## alpha-Al2O3 [R-3c], C on Al's site next to interstitial O, charge +1, atom: Al with 5 O at 1.81 to 1.94 Å, 3.8 Å from the defect
HSE06 ΔSCF on r²SCAN geometries results
remark: such values missed their lab check, which had only other elements
Al 2p BE shift vs. pristine crystal: 0.82 eV

## wurtzite AlN [P6_3mc], Si substitutional on N, charge -1, atom: Al with 3 N at 1.89 to 1.90 Å and 1 Si at 2.19 Å, 2.2 Å from the defect
r²SCAN ΔSCF results
remark: such values missed their lab check, which had only other elements
Al 2p BE shift vs. pristine crystal: -1.56 eV
initial-state Al 2p binding-energy shift with respect to the pristine crystal: -1.16 eV
core-hole screening component of the aluminum 2p XPS chemical shift vs. the defect-free crystal: -0.40 eV

## Al0.25Ga0.75N(0001) with an overlayer of Al2O3, Al atom (bonded to 4 O at 1.73 to 1.80 Å; 2.5 Å from the defect's centre; 4.2 Å into the amorphous Al2O3 from the interface at the N face (000-1) of Al0.25Ga0.75N) at an O vacancy (charge +2; 3.2 Å into the amorphous Al2O3 from the interface at the N face (000-1) of Al0.25Ga0.75N) in a stack
r²SCAN ΔSCF on HSE06 geometries results
remark: atoms' shifts narrowly missed their lab check; one small model of the interface; the glass has partly ordered; includes a wider rearrangement of the stack; atoms move off their sites; the frozen core made Al's shifts 12% off in test molecules; includes this model's interface dipole
EB(Al 2p) − ⟨EB⟩(Al 2p inside defect-free Al0.25Ga0.75N): 2.03 eV

## amorphous InGaZnO4 capped with amorphous Al2O3, Al atom (bonded to 3 O at 1.75 to 1.79 Å and 1 N at 1.85 Å; bonded to the added N; 3.7 Å into the amorphous Al2O3 from the interface) at an O vacancy with added N (charge -1; 2.6 Å into the amorphous Al2O3 from the interface) in a stack
HSE06 ΔSCF results
remark: atoms' shifts narrowly missed their lab check; one small model of the interface; includes a wider rearrangement of the stack; the frozen core made Al's shifts 12% off in test molecules
Al 2p CLS vs. mean BE inside defect-free a-Al2O3: -0.75 eV

## Ti3AlC(001)/amorphous HfO2/Ti3AlC(001), Al atom (bonded to 8 Ti at 2.85 to 3.13 Å and 1 Hf at 3.30 Å; 1.7 Å from the defect's centre; in the electrode's outer plane) at an O vacancy (1.8 Å into the amorphous HfO2 from the electrode's outer plane) in a stack
PBEsol ΔSCF on r²SCAN geometries results
remark: atoms' shifts narrowly missed their lab check; one small model of the interface; the stack's own moments are left out; the frozen core made Al's shifts 12% off in test molecules
Al 2p binding energy shift with respect to the same atom without the defect: -0.34 eV
Al 2p chemical shift due to initial-state effects, relative to the same atom in the defect-free system: -0.14 eV
final-state contribution to the Al 2p core-level shift relative to the same atom without the defect: -0.20 eV

## rhombohedral LaAlO3 [R-3c], Si substitutional on Al, charge +1, atom: Al with 6 O at 1.89 to 2.00 Å, 3.8 Å from the defect
r²SCAN ΔSCF results
remark: such values missed their lab check, which had only other elements
Al 2p BE shift vs. pristine crystal: 0.26 eV
initial-state Al 2p binding-energy shift with respect to the pristine crystal: 0.25 eV
core-hole screening component of the aluminum 2p XPS chemical shift vs. the defect-free crystal: 0.01 eV

## overlayer of Al2O3 on (001)-oriented In0.5Ga0.5As terminated by cations, Al atom (bonded to 5 O at 1.74 to 2.13 Å; 3.5 Å from the defect's centre; 5.2 Å into the amorphous Al2O3 from the interface) at an O vacancy (charge +2; 5.8 Å into the amorphous Al2O3 from the interface) in a stack
r²SCAN ΔSCF on HSE06 geometries results
remark: atoms' shifts narrowly missed their lab check; one small model of the interface; the alloy is an ordered stand-in; atoms move off their sites; the frozen core made Al's shifts 12% off in test molecules
Al 2p binding energy shift with respect to the same atom without the defect: 0.75 eV

## amorphous Al2O3 on amorphous SiO2, Al atom (bonded to 4 O at 1.69 to 1.81 Å; 0.2 Å into the amorphous Al2O3 from the interface) in a stack
HSE06 ΔSCF results
remark: atoms' shifts narrowly missed their lab check; one small model of the interface; the frozen core made Al's shifts 12% off in test molecules
Al 2p XPS peak shift towards higher binding energy from the average position inside the amorphous Al2O3: 0.23 eV